At the LDA level, SnSi3C2Ge2 in P3m1, no. 156 (remark: doubtful: it includes the strain energy of another functional's geometry) shows a formation energy of 0.1 eV/atom.
According to PBEsol, KScTi2O6 in I-42m, no. 121 has an electron effective mass of 1.26 m_e.
At the LDA level, NiO in Fm-3m (-1.5% biaxial strain in the (001) plane) (remark: not the ground state; doubtful) shows an energy relative to the unstrained cell of 2.329 meV/atom and a mean in-plane stress, positive in tension of -5.908 GPa.
At the EAM (force field) level, CoPt2Ni in I-4m2 shows a lowest optical phonon at the zone centre (negative if imaginary) of 125.5 cm⁻¹.
At the rev-vdW-DF2 level, Bi2CoAlO6 in Pmm2, no. 25 (remark: not the ground state) shows a formation energy of -1.7 eV/atom.
According to LAK, GaAl5N3As3 in P3m1, no. 156 has a density of states within about 0.4 eV of the Fermi level of 0.056 states/eV per atom.
At the HSE06 level, a free-standing 2D crystal of ScSbSeTe2 shows a calculated band gap of 1.6 eV.
According to PBEsol, CrMn3Ge4 in R3, no. 146 (-3.6% uniaxial deformation along [0001]) has a density of states within about 0.2 eV of the Fermi level of 0.711 states/eV per atom, a spin polarisation near the Fermi level of 10.59 % and a largest spin moment on one atom of 1.961 μB.